Crystal; Case; Method; Remark; Smallest of the three pseudocubic lattice parameters [angstrom]; Intermediate pseudocubic lattice parameter [angstrom]; Longest pseudocubic lattice parameter [angstrom]
antipolar orthorhombic (Pbca) HfO2 with uncompensated vacancies on 3.12% of the O sites; clamped to the polar phase's (001) plane at 0% biaxial strain, in its own lowest orientation, Hf32O62 cell; DFT-LDA; not checked against measurements; 4.947; 4.974; 5.182